DFT results

Q: What does rigid-ion Morse (force field) give for BaSrZr2O6 (barium strontium zirconium oxide) (Pmm2) (uniaxial [001] strain of -2.4%) (remark: doubtful)?
A: The strain-induced change in total energy is 10.50 meV atom⁻¹ and the uniaxial stress (+ tensile, − compressive) is -10.06 GPa.

Task: estimate the optB88-vdW result for pyrite-type CdS2 (Pa-3) (+3% uniaxial strain along [111]).
Answer: strain-induced change in total energy 3.987 meV atom⁻¹ and uniaxial stress (+ tensile, − compressive) 1.988 GPa

Q: What does PET-OMAD-S (machine-learned potential) give for colquiriite lithium calcium aluminium fluoride (biaxially strained by -1% in the (0001) plane)?
A: The strain-induced change in total energy is 0.799 meV atom⁻¹ and the half-trace of the in-plane stress tensor (compression negative) is -1.111 GPa.

Q: What does DFT-PBEsol give for In6AlAs4Sb3 (R3m) (+2% biaxial strain in the (0001) plane)?
A: The strain-induced change in total energy is 7.662 meV atom⁻¹ and the half-trace of the in-plane stress tensor (compression negative) is 1.945 GPa.

Q: What does PET-OMat-S (machine-learned potential) give for intermetallic MoAl5 (P6322) (uniaxial [0001] strain of +1%)?
A: The strain-induced change in total energy is 1.120 meV atom⁻¹ and the uniaxial stress (+ tensile, − compressive) is 2.434 GPa.

Q: What does DFT-PBEsol give for Ge6Si5Sn (Pmm2) (uniaxial [010] strain of +1.5%, laterally clamped)?
A: The strain-induced change in total energy is 2.341 meV atom⁻¹ and the uniaxial stress (+ tensile, − compressive) is 2.226 GPa.

Task: estimate the EAM (force field) result for intermetallic Fe3Co8Pd (P2/m) (+2% (010) biaxial strain, out-of-plane dimension fixed).
Answer: strain-induced change in total energy 9.179 meV atom⁻¹ and half-trace of the in-plane stress tensor (compression negative) 6.061 GPa

Task: estimate the PET-MAD-S 1.6 (machine-learned potential) result for breithauptite (NiSb) (P63/mmc) (+2% biaxial strain in the (0001) plane, other dimensions held).
Answer: strain-induced change in total energy 10.18 meV atom⁻¹ and half-trace of the in-plane stress tensor (compression negative) 4.585 GPa

Q: What does DFT-PBEsol give for a sheet of PbGeCTe (-2% biaxial strain in its plane)?
A: The strain-induced change in total energy is 16.02 meV atom⁻¹ and the average in-plane stress (tensile positive) is -5.634 N/m.

Q: What does PET-OMat-S (machine-learned potential) give for MoCrC2 (P63/mmc) (-2% biaxial strain in the (0001) plane)?
A: The strain-induced change in total energy is 15.15 meV atom⁻¹ and the half-trace of the in-plane stress tensor (compression negative) is -13.00 GPa.

Task: estimate the CHGNet 0.3.0 (machine-learned potential) result for Ga2Al2N3As (P3m1) (-2% uniaxial strain along [11-20]).
Answer: strain-induced change in total energy 1.900 meV atom⁻¹ and uniaxial stress (+ tensile, − compressive) -2.213 GPa

Q: What does DFT (LDA) give for Se (P3121) (-1% biaxial strain in the (0001) plane)?
A: The strain-induced change in total energy is 0.908 meV atom⁻¹ and the half-trace of the in-plane stress tensor (compression negative) is -0.494 GPa.

Task: estimate the DFT (LDA) result for ordered Sn0.75Si0.25 (P-4m2) (biaxially strained by -3% in the (100) plane).
Answer: strain-induced change in total energy 18.04 meV atom⁻¹ and half-trace of the in-plane stress tensor (compression negative) -3.028 GPa

Task: estimate the DFT-PBEsol result for AsGaInSb (P3m1) ([0001], [1-100] shear strain component = +4.5%).
Answer: strain-induced change in total energy 3.946 meV atom⁻¹ and shear component of the stress tensor 0.995 GPa

Task: estimate the MACE-MPA-0+D3(BJ) (machine-learned potential) result for KLaRu2O6 (Amm2) (+4.5% biaxial strain in the (001) plane).
Answer: strain-induced change in total energy 40.12 meV atom⁻¹ and half-trace of the in-plane stress tensor (compression negative) 11.50 GPa

Q: What does DFT-PBEsol give for FeNiB2 (iron nickel boride) (Pmc21) ([001], [010] shear strain component = +1.5%)?
A: The strain-induced change in total energy is 0.843 meV atom⁻¹ and the shear component of the stress tensor is 2.345 GPa.

Q: What does rigid-ion Morse (force field) give for ordered Mg0.5Zn0.5O (R-3m) (-4.5% (0001) biaxial strain, out-of-plane dimension fixed)?
A: The strain-induced change in total energy is 58.32 meV atom⁻¹ and the half-trace of the in-plane stress tensor (compression negative) is -25.04 GPa.

Q: What does DFT (LDA) give for Ge2SbScTe5 (P3m1) (uniaxial [1-100] strain of +1.6%, laterally clamped)?
A: The strain-induced change in total energy is 2.115 meV atom⁻¹ and the uniaxial stress (+ tensile, − compressive) is 1.445 GPa.

Q: What does GFN1-xTB (tight binding) give for ordered InP0.2As0.8 (I-4m2) (uniaxial [110] strain of -1.5%)?
A: The strain-induced change in total energy is 0.569 meV atom⁻¹ and the uniaxial stress (+ tensile, − compressive) is -0.411 GPa.

Task: estimate the MACE-MPA-0+D3(BJ) (machine-learned potential) result for CsBaI3 (cesium barium iodide) (Pnma) (uniaxial [001] strain of -2.25%).
Answer: strain-induced change in total energy 0.753 meV atom⁻¹ and uniaxial stress (+ tensile, − compressive) -0.229 GPa

Q: What does MACE-MPA-0 (machine-learned potential) give for ordered MnP0.5As0.5 (Pmn21) (biaxially strained by +1.5% in the (001) plane)?
A: The strain-induced change in total energy is 3.653 meV atom⁻¹ and the half-trace of the in-plane stress tensor (compression negative) is 2.916 GPa.

Q: What does SevenNet-l3i5+D3(BJ) (machine-learned potential) give for SrPbTi2O6 (strontium lead titanium oxide) (I-42m) (uniaxial [001] strain of +3%, laterally clamped)?
A: The strain-induced change in total energy is 9.492 meV atom⁻¹ and the uniaxial stress (+ tensile, − compressive) is 7.963 GPa.

Q: What does DFT-PBEsol give for Pb3Ti2SnO9 (lead titanium tin oxide) (P4mm) (biaxially strained by -2% in the (100) plane)?
A: The strain-induced change in total energy is 7.199 meV atom⁻¹ and the half-trace of the in-plane stress tensor (compression negative) is -4.468 GPa.

Q: What does DFT-PBEsol give for monoclinic GaInO3 (C2/m) (biaxially strained by -1.6% in the (001) plane)?
A: The strain-induced change in total energy is 5.823 meV atom⁻¹ and the half-trace of the in-plane stress tensor (compression negative) is -4.441 GPa.

Q: What does PET-OMat-S+D3(BJ) (machine-learned potential) give for a 2D sheet of dibismuth tritelluride (Bi2Te3) (uniaxial Δa/a_0 = +3%, with a the shortest lattice vector)?
A: The strain-induced change in total energy is 3.886 meV atom⁻¹ and the σ_2D (uniaxial, tensile positive) is 1.220 N/m.

Q: What does CHGNet 0.3.0 (machine-learned potential) give for zinc metasilicate (ZnSiO3) (C2/m) (-2.4% (010) biaxial strain, out-of-plane dimension fixed)?
A: The strain-induced change in total energy is 14.22 meV atom⁻¹ and the half-trace of the in-plane stress tensor (compression negative) is -10.27 GPa.

Q: What does PET-OMat-S (machine-learned potential) give for CHf4N (I-4m2) (biaxially strained by -2.25% in the (001) plane)?
A: The strain-induced change in total energy is 22.06 meV atom⁻¹ and the half-trace of the in-plane stress tensor (compression negative) is -10.17 GPa.

Task: estimate the DFT-PBE result for Sr3ZrTi2O9 (strontium zirconium titanium oxide) (P4/mmm) (biaxially strained by +2.4% in the (001) plane).
Answer: strain-induced change in total energy 14.99 meV atom⁻¹ and half-trace of the in-plane stress tensor (compression negative) 7.410 GPa

Task: estimate the DFT (LDA) result for SnPbSeTe (P21/m) (+2.4% biaxial strain in the (100) plane, other dimensions held) (remark: doubtful).
Answer: strain-induced change in total energy 11.12 meV atom⁻¹

Q: What does GFN1-xTB (tight binding) give for tungsten sulfide selenide (WSeS) (Cm) (biaxially strained by -1% in the (001) plane)?
A: The strain-induced change in total energy is 2.526 meV atom⁻¹ and the half-trace of the in-plane stress tensor (compression negative) is -2.303 GPa.

Q: What does DFT-PBEsol give for red copper oxide (Cu2O) (Pn-3m) (uniaxial [111] strain of -1.5%)?
A: The strain-induced change in total energy is 0.170 meV atom⁻¹ and the uniaxial stress (+ tensile, − compressive) is -0.218 GPa.

Q: What does DFT-PBEsol give for Al2In4P3Sb3 (P3m1) (uniaxial [0001] strain of +2.25%)?
A: The strain-induced change in total energy is 4.028 meV atom⁻¹ and the uniaxial stress (+ tensile, − compressive) is 2.067 GPa.